Q: What does GGA-PBE give for TaVO5 (P21/m)?
A: The energy of formation is -2.54 eV/atom.

Task: estimate the PET-OMat-S (machine-learned potential) result for monoclinic SbVSe4 (P2/m) (remark: doubtful: it includes the strain energy of another functional's geometry).
Answer: energy of formation -0.38 eV/atom

Task: estimate the GGA-PBE result for AuCu3Sn4 (P-3m1) (remark: doubtful: it includes the strain energy of another functional's geometry).
Answer: energy of formation 0.01 eV/atom

Q: What does GGA-PBE give for monoclinic Ti4AlSi4Ge3 (C2)?
A: The energy of formation is -0.44 eV/atom.